{"formula": "monoclinic gallium sesquioxide", "case": "Ga vacancy, octahedral Ga site, -3 charge state", "xc": "DFT-PBEsol", "remark": "a lower structure may have been missed; this charge state may not be the stable one", "separation between the vacancy site and its nearest O neighbour [Å]": 1.98, "vacancy–O distance (2nd nearest O atom) [Å]": 2.23, "distance of the 3rd through 4th nearest oxygen atoms from the vacant lattice site [Å]": 2.25, "distance from the vacancy to the 5th to 6th nearest O atoms [Å]": 2.29}
{"formula": "bixbyite diindium trioxide", "case": "In vacancy, -3 charge state, on the C2 indium site", "xc": "DFT-r2SCAN", "remark": "a lower structure may have been missed; this charge state may not be the stable one", "distance from the vacancy site to its 2 nearest O neighbors [Å]": 2.26, "distance of the 3rd through 4th nearest oxygen atoms from the vacant lattice site [Å]": 2.48, "distance from the vacancy to the 5th to 6th nearest O atoms [Å]": 2.56}
{"formula": "magnesium monoxide", "case": "Mg vacancy, net charge -2 e", "xc": "DFT-r2SCAN", "remark": "a lower structure may have been missed; this charge state may not be the stable one", "distance from the vacancy site to its 6 nearest O neighbors [Å]": 2.24}